DFT results

crystal & method & segregation energy from the bulk [eV] & shift of the electron barrier [eV] & volume added by the dopant [Å³] \\
\hline
substitutional As on Si site 1 of plane 2, with 4 Si nearest neighbors, in sample 1 of an amorphous Ti$_{0.50}$Si$_{0.50}$ contact to Si & r²SCAN (VASP, relaxed, k points: 4) & -0.63 & -0.102 & 3.52 \\